DFT results

Li2PdI6 (lithium palladium iodide) (C2/m, monoclinic)
functional: HSE06 with spin-orbit coupling
E_g,dir − E_g (HSE06+SOC): 0.19 eV
decrease in the HSE06 bandgap on including SOC: 0.10 eV

hafnium triselenide (P21/m, monoclinic)
functional: HSE06 with spin-orbit coupling
E_g,dir − E_g (HSE06+SOC): 0.42 eV
decrease in the HSE06 bandgap on including SOC: 0.15 eV